Simulation summary

r2SCAN meta-GGA run on amorphous multicomponent oxide with In, Ga and Zn cations in a mole ratio of 1:4:1, 15 non-hydroxyl O atoms (those within 4 Å of the defect) at interstitial H (charge +1; as a hydroxyl; nearest metals Zn at 2.5 Å, Ga at 2.5 Å, Ga at 2.6 Å, Zn at 2.6 Å and Ga at 2.7 Å) (remark: not checked against measurements; a learned potential made the glass; without the cell's charged background, about 0.2 eV higher per unit of positive charge) finished: average initial-state O 1s core-level binding energy shift relative to the same atoms in the defect-free structure = 0.13 eV